Within DD-PBE0 on HSE06 geometries, Al on Zn's site next to a vacancy of Zn in wurtzite ZnO (P63mc) (charge 0, spin 1/2, about C1 symmetry, nucleus: Zn with 4 O at 1.93 to 2.01 Å, 2.01 Å from the atom with the most spin) (remark: the isotropic part lacks core polarization) is found to have an isotropic part of the zinc-67 hyperfine coupling of -17.3 MHz and a Zn-67 anisotropic HFCC A<sub>dip</sub> (A∥ = A<sub>iso</sub> + 2A_dip) of 2.23 MHz.

Within DFT-HSE06, the F-Al pair (F<sub>i</sub>–Al<sub>Ga</sub>) in InGaZnO<sub>4</sub> (IGZO) (P2/m, no. 10) (Ga and Zn ordered in rows, charge +2, spin 3/2, about C1 symmetry, nucleus: Zn with 4 O at 1.94 to 2.00 Å, 4.23 Å from the atom with the most spin) (remark: the isotropic part lacks core polarization) is found to have an isotropic part of the zinc-67 hyperfine coupling of -7.72 MHz and a Zn-67 anisotropic HFCC A<sub>dip</sub> (A∥ = A<sub>iso</sub> + 2A_dip) of 0.41 MHz.